{"compound": "intermetallic Mg2LaPd2", "space_group": "I4/mmm, #139", "method": "PBEsol", "cell volume per atom [Å³ per atom]": 21}
{"compound": "Zn4S3Te", "space_group": "R3m, #160", "method": "PBEsol", "cell volume per atom [Å³ per atom]": 21}
{"compound": "intermetallic PtAuAgZn", "space_group": "P4mm, #99", "method": "PBEsol", "cell volume per atom [Å³ per atom]": 15}
{"compound": "TaNi5", "space_group": "C2/m", "method": "PET-OMat-S (machine-learned potential)", "cell volume per atom [Å³ per atom]": 12}
{"compound": "Ag3AuAl4S2Te6", "space_group": "P1, #1", "method": "PET-OMAD-S+D3(BJ) (machine-learned potential)", "cell volume per atom [Å³ per atom]": 26}
{"compound": "CuP4 (copper phosphide)", "space_group": "P21/c, #14", "method": "r2SCAN", "cell volume per atom [Å³ per atom]": 17}
{"compound": "Tl3OAt", "space_group": "P63/mmc, #194", "method": "r2SCAN", "cell volume per atom [Å³ per atom]": 31}
{"compound": "CaCu2P2 (calcium copper phosphide)", "space_group": "P4/nmm, #129", "method": "r2SCAN", "cell volume per atom [Å³ per atom]": 16}